MeNH2 adsorbed on Ru(0001), with a quarter layer of O in hcp hollows (2×2), coverage 0.99 per nm², intact by rev-vdW-DF2 → shortest N-Ru bond length between adsorbate and surface 2.21 Å